Computed values

Compound & Case & Functional & Remark & ΔE relative to the polar Pca2_1 phase [meV per formula unit] \\
\hline
non-polar orthorhombic (Pbcn) HfO2 with Zr on 75% of the cation sites, with the dopants filling adjacent cation planes in turn, normal to the polar phase's b axis & unstrained Zr₂₄Hf₈O₆₄ supercell & r2SCAN & not checked against measurements & 59.1 \\
antipolar orthorhombic Pbca Hf₀.₅Zr₀.₅O₂ with cation fractions of 12.5% aluminum and 12.5% niobium & fully relaxed, single Hf₁₂Zr₁₂Al₄Nb₄O₆₄ SQS & HSE06 on r2SCAN+rVV10 geometries & not checked against measurements & 41.9 \\
antipolar Pbca phase of HfO₂ with Sc substituted on 6.25% of the cation sites and 1.56% of the O sites vacant for charge compensation & fully relaxed, single Hf₃₀Sc₂O₆₃ SQS & LDA & not checked against measurements & -14.8 \\
Te-doped antipolar orthorhombic Pbca Hf₀.₅Zr₀.₅O₂ with 3.12% of the cation sites occupied by Te & fully relaxed, single Zr₁₆Hf₁₅TeO₆₄ SQS & LDA & not checked against measurements & -12.5 \\
m-phase ZrO₂ (P21/c) with a tellurium content of 6.25% of all cations & fully relaxed, single Zr₃₀Te₂O₆₄ SQS & r2SCAN+rVV10 & not checked against measurements & -34.5 \\
monoclinic (P21/c) HfO2 with Al on 6.25% of the cation sites, Ti on 3.12% of the cation sites and compensating vacancies on 1.56% of the O sites & stress-free, one quasi-random Hf29Al2TiO63 cell & HSE06 on r2SCAN+rVV10 geometries & not checked against measurements & -63.5 \\
P42/nmc Hf₀.₅Zr₀.₅O₂ containing 12.5 cation% Mo and compensating cation vacancies on 6.25% of the cation sites & fully relaxed, single Zr₁₄Hf₁₂Mo₄O₆₄ SQS & LDA & the same calculation in r2SCAN+rVV10 missed its lab check; the tetragonal cell is distorted, and is tetragonal only on average & -29.6 \\
antipolar orthorhombic ZrO₂ (space group Pbca) in which niobium substitutes for 12.5% of the cations and nitrogen for 6.25% of the anions & fully relaxed, single Zr₂₈Nb₄O₆₀N₄ SQS & LDA & not checked against measurements & -4.9 \\
tetragonal (P42/nmc) Hf0.5Zr0.5O2 with Sb on 6.25% of the cation sites and compensating vacancies on 1.56% of the O sites & stress-free, one quasi-random Hf15Zr15Sb2O63 cell & PBEsol & the same calculation in r2SCAN+rVV10 missed its lab check; the tetragonal cell is distorted, and is tetragonal only on average & 18.8 \\
monoclinic (P21/c) Hf0.5Zr0.5O2 with Zn on 6.25% of the cation sites and compensating vacancies on 3.12% of the O sites & stress-free, one quasi-random Hf15Zr15Zn2O62 cell & PBEsol & not checked against measurements & -51.5 \\
antipolar Pbca phase of ZrO₂ with Ca substituted on 3.12% of the cation sites and 1.56% of the O sites vacant for charge compensation & fully relaxed, single Zr₃₁CaO₆₃ SQS & PBEsol & not checked against measurements & -9.4 \\
Sn-doped monoclinic HfO₂ (P21/c) with 6.25% of cation sites doped and uncompensated O vacancies on 3.12% of O sites & fully relaxed, single Hf₃₀Sn₂O₆₂ SQS & r2SCAN & not checked against measurements & -40.7 \\